DFT-r2SCAN gives Bi₂Rh₂O₇ pyrochlore an E_f of -1.13 eV atom⁻¹.